Simulation summary

| Compound | Space group | System | Method | Specific surface energy [J/m²] |
|---|---|---|---|---|
| Mo-Fe compound Mo2Fe | Fmmm | (001) surface plane, film thickness 19.3 Å | EAM (force field) | 2.41 |